First-principles data

- the aqueous cleavage of the B-O bond of B(OH)F-OSi(OH)3 (a cluster model of borosilicate glass) by acid hydrolysis with H3O⁺, 3 further explicit waters, etchant at 1 mol/L, associative path: ωB97M-V/SMD//B3LYP-D4 (remark: this method missed its lab check; probably too high, as the hydronium must stay beside the bond) gas-phase electronic part of the Gibbs energy barrier at 25 °C -42.4 kJ/mol, continuum solvation part of the Gibbs energy barrier at 25 °C 24.0 kJ/mol, zero-point part of the Gibbs energy barrier at 25 °C 14.2 kJ/mol, thermal enthalpy part of the Gibbs energy barrier at 25 °C -7.2 kJ/mol, entropic (-TΔS) part of the Gibbs energy barrier at 25 °C 69.9 kJ/mol
- Si-Si scission by H2O(l) (Si model cluster: SiH2(OH)-SiH2F), associative mechanism, in pure water, 3 extra water molecules treated explicitly: ωB97M-V/SMD//B3LYP-D4 (remark: this method missed its lab check) gas-phase electronic part of the Gibbs energy barrier at 25 °C 70.3 kJ/mol, continuum solvation part of the Gibbs energy barrier at 25 °C -25.0 kJ/mol, zero-point part of the Gibbs energy barrier at 25 °C 8.0 kJ/mol, thermal enthalpy part of the Gibbs energy barrier at 25 °C -4.0 kJ/mol, entropic (-TΔS) part of the Gibbs energy barrier at 25 °C 50.2 kJ/mol
- aqueous cleavage of the Ti-N bond of Ti(OOH)(OH)2-NHTi(OH)3 (a cluster model of titanium nitride in peroxide) by OH⁻, hydrolytic pathway, 1 M etchant, 3 added explicit waters: ωB97M-V/SMD//B3LYP-D4 (remark: this method missed its lab check; the metal has fewer neighbors than in many solids, so may react far more easily than its film; the metal may hold too few waters; ωB97M-V's barriers on metals are below measured ones; forms with a further bridge, which can be much lower, were left out) gas-phase electronic part of the Gibbs energy barrier at 25 °C -8.2 kJ/mol, continuum solvation part of the Gibbs energy barrier at 25 °C 25.1 kJ/mol, zero-point part of the Gibbs energy barrier at 25 °C -7.4 kJ/mol, thermal enthalpy part of the Gibbs energy barrier at 25 °C -1.5 kJ/mol, entropic (-TΔS) part of the Gibbs energy barrier at 25 °C 3.5 kJ/mol
- ethylenediamine-promoted aqueous Si-Si hydrolysis in Si(SiH3)F2-SiH3 (Si cluster model), 3 additional explicit water molecules, 1 M etchant, associative mechanism: ωB97M-V/SMD//B3LYP-D4 (remark: this method missed its lab check) gas-phase electronic part of the Gibbs energy barrier at 25 °C 90.7 kJ/mol, continuum solvation part of the Gibbs energy barrier at 25 °C -47.3 kJ/mol, zero-point part of the Gibbs energy barrier at 25 °C -3.4 kJ/mol, thermal enthalpy part of the Gibbs energy barrier at 25 °C -1.2 kJ/mol, entropic (-TΔS) part of the Gibbs energy barrier at 25 °C 1.3 kJ/mol
- aqueous silicon–hydrogen bond oxidation in the Si(GeH3)(SiH3)2–H cluster model of SiGe with HO2⁻ as the oxidizing agent, stepwise oxidation mechanism, 3 additional explicit waters, etchant concentration 1 mol/L: ωB97M-V/SMD//B3LYP-D4 (remark: this method missed its lab check; probably too high, as this functional overestimates saddles with a long O-O bond) gas-phase electronic part of the Gibbs energy barrier at 25 °C -40.1 kJ/mol, continuum solvation part of the Gibbs energy barrier at 25 °C 85.4 kJ/mol, zero-point part of the Gibbs energy barrier at 25 °C -1.7 kJ/mol, thermal enthalpy part of the Gibbs energy barrier at 25 °C 3.1 kJ/mol, entropic (-TΔS) part of the Gibbs energy barrier at 25 °C 47.4 kJ/mol
- the aqueous cleavage of the Ge-H bond of Ge(SiH3)2F-H (a cluster model of SiGe) by HF, 3 further explicit waters, etchant at 1 mol/L, associative path: ωB97M-V/SMD//B3LYP-D4 (remark: this method missed its lab check; ωB97M-V's barriers for Ge and SiGe are far above those from measured etch rates) gas-phase electronic part of the Gibbs energy barrier at 25 °C 106.2 kJ/mol, continuum solvation part of the Gibbs energy barrier at 25 °C -26.3 kJ/mol, zero-point part of the Gibbs energy barrier at 25 °C -5.6 kJ/mol, thermal enthalpy part of the Gibbs energy barrier at 25 °C 2.4 kJ/mol, entropic (-TΔS) part of the Gibbs energy barrier at 25 °C 46.0 kJ/mol
- the aqueous cleavage of the Si-O bond of Si(OH)2-O in the ring Si(OH)2O(SiH2O)3 (a cluster model of SiO2) by HF, 3 further explicit waters, etchant at 1 mol/L, associative path: ωB97M-V/SMD//B3LYP-D4 (remark: this method missed its lab check) gas-phase electronic part of the Gibbs energy barrier at 25 °C 4.4 kJ/mol, continuum solvation part of the Gibbs energy barrier at 25 °C -16.4 kJ/mol, zero-point part of the Gibbs energy barrier at 25 °C 9.2 kJ/mol, thermal enthalpy part of the Gibbs energy barrier at 25 °C -2.9 kJ/mol, entropic (-TΔS) part of the Gibbs energy barrier at 25 °C 61.2 kJ/mol
- Si-H bond breaking by aqueous OH⁻ etchant on silicon (SiH(SiH3)2-H cluster model), no further explicit waters, etchant at 1 mol/L, associative path: ωB97M-V/SMD//B3LYP-D4 (remark: this method missed its lab check; with so few waters the separated reactants lie too high, so the etchant seems too reactive) gas-phase electronic part of the Gibbs energy barrier at 25 °C 64.5 kJ/mol, continuum solvation part of the Gibbs energy barrier at 25 °C -22.6 kJ/mol, zero-point part of the Gibbs energy barrier at 25 °C -5.2 kJ/mol, thermal enthalpy part of the Gibbs energy barrier at 25 °C -3.3 kJ/mol, entropic (-TΔS) part of the Gibbs energy barrier at 25 °C 7.2 kJ/mol
- P-O cleavage in PO(OH)2-OSi(OH)3 (cluster model of PSG, etchant: H3PO4, solvent: water), direct mechanism with no adduct intermediate, 3 additional explicit waters, etchant concentration 1 mol/L: ωB97M-V/SMD//B3LYP-D4 (remark: this method missed its lab check) gas-phase electronic part of the Gibbs energy barrier at 25 °C 263.8 kJ/mol, continuum solvation part of the Gibbs energy barrier at 25 °C -88.6 kJ/mol, zero-point part of the Gibbs energy barrier at 25 °C -14.6 kJ/mol, thermal enthalpy part of the Gibbs energy barrier at 25 °C 3.9 kJ/mol, entropic (-TΔS) part of the Gibbs energy barrier at 25 °C -11.5 kJ/mol
- splitting of the silicon–hydrogen bond of Si(GeH3)(OH)2–H (a cluster mimicking SiGe) by the OH⁻ anion in water, 3 additional explicit water molecules, 1 M etchant, associative mechanism: ωB97M-V/SMD//B3LYP-D4 (remark: this method missed its lab check) gas-phase electronic part of the Gibbs energy barrier at 25 °C 42.4 kJ/mol, continuum solvation part of the Gibbs energy barrier at 25 °C 6.6 kJ/mol, zero-point part of the Gibbs energy barrier at 25 °C -2.4 kJ/mol, thermal enthalpy part of the Gibbs energy barrier at 25 °C -1.9 kJ/mol, entropic (-TΔS) part of the Gibbs energy barrier at 25 °C 2.8 kJ/mol
- aqueous cleavage of the Si-H bond of Si(SiH3)3-H (a cluster model of silicon) by HF with HCl, microsolvated by 3 additional H2O, c(preassociated etchant) = 1 mol/L, direct path without an adduct: ωB97M-V/SMD//B3LYP-D4 (remark: this method missed its lab check) gas-phase electronic part of the Gibbs energy barrier at 25 °C 43.4 kJ/mol, continuum solvation part of the Gibbs energy barrier at 25 °C 11.9 kJ/mol, zero-point part of the Gibbs energy barrier at 25 °C -2.8 kJ/mol, thermal enthalpy part of the Gibbs energy barrier at 25 °C 6.2 kJ/mol, entropic (-TΔS) part of the Gibbs energy barrier at 25 °C 39.2 kJ/mol
- breaking of the Sn-O bond by HF(aq) in tin silicate modeled as the cluster Sn(OH)3-OSi(OH)3, 3 additional explicit water molecules, 1 M etchant, pathway in which the metal first binds the incoming group: ωB97M-V/SMD//B3LYP-D4 (remark: this method missed its lab check; the metal has fewer neighbors than in many solids, so may react far more easily than its film; the metal may hold too few waters; ωB97M-V's barriers on metals are below measured ones; forms with a further bridge, which can be much lower, were left out) gas-phase electronic part of the Gibbs energy barrier at 25 °C 34.6 kJ/mol, continuum solvation part of the Gibbs energy barrier at 25 °C 13.4 kJ/mol, zero-point part of the Gibbs energy barrier at 25 °C -1.0 kJ/mol, thermal enthalpy part of the Gibbs energy barrier at 25 °C -2.4 kJ/mol, entropic (-TΔS) part of the Gibbs energy barrier at 25 °C 3.6 kJ/mol
- the aqueous cleavage of the Si-O bond of Si(OSiH3)2(NH2)-OSiH3 (a cluster model of silicon oxynitride) by water, 3 further explicit waters, in pure water, associative path: ωB97M-V/SMD//B3LYP-D4 (remark: this method missed its lab check) gas-phase electronic part of the Gibbs energy barrier at 25 °C 18.6 kJ/mol, continuum solvation part of the Gibbs energy barrier at 25 °C 0.1 kJ/mol, zero-point part of the Gibbs energy barrier at 25 °C 6.3 kJ/mol, thermal enthalpy part of the Gibbs energy barrier at 25 °C -9.2 kJ/mol, entropic (-TΔS) part of the Gibbs energy barrier at 25 °C 67.6 kJ/mol
- the aqueous cleavage of the Si-O bond of Si(OH)3-OH by H2SO4, 3 further explicit waters, etchant at 1 mol/L, its parts already together, associative path: ωB97M-V/SMD//B3LYP-D4 (remark: this method missed its lab check) gas-phase electronic part of the Gibbs energy barrier at 25 °C -109.2 kJ/mol, continuum solvation part of the Gibbs energy barrier at 25 °C 97.5 kJ/mol, zero-point part of the Gibbs energy barrier at 25 °C 6.4 kJ/mol, thermal enthalpy part of the Gibbs energy barrier at 25 °C -1.7 kJ/mol, entropic (-TΔS) part of the Gibbs energy barrier at 25 °C 57.1 kJ/mol
- breaking of the B–F bond of [B(OH)3-F]⁻(aq) by a water molecule with the aid of HF, 3 additional explicit water molecules, 1 M etchant, dissociative pathway: ωB97M-V/SMD//B3LYP-D4 (remark: this method missed its lab check) gas-phase electronic part of the Gibbs energy barrier at 25 °C -127.2 kJ/mol, continuum solvation part of the Gibbs energy barrier at 25 °C 102.5 kJ/mol, zero-point part of the Gibbs energy barrier at 25 °C 6.9 kJ/mol, thermal enthalpy part of the Gibbs energy barrier at 25 °C -1.7 kJ/mol, entropic (-TΔS) part of the Gibbs energy barrier at 25 °C 54.3 kJ/mol
- Si–C scission (cluster: Si(OH)3-CH3, model for: low-k OSG, etchant: aq. NH2O⁻), 3 additional explicit water molecules, 1 M etchant, associative mechanism: ωB97M-V/SMD//B3LYP-D4 (remark: this method missed its lab check; B3LYP-D4 and ωB97M-V disagree, so the saddle may be misplaced) gas-phase electronic part of the Gibbs energy barrier at 25 °C 139.8 kJ/mol, continuum solvation part of the Gibbs energy barrier at 25 °C 16.0 kJ/mol, zero-point part of the Gibbs energy barrier at 25 °C -17.4 kJ/mol, thermal enthalpy part of the Gibbs energy barrier at 25 °C 2.7 kJ/mol, entropic (-TΔS) part of the Gibbs energy barrier at 25 °C -4.9 kJ/mol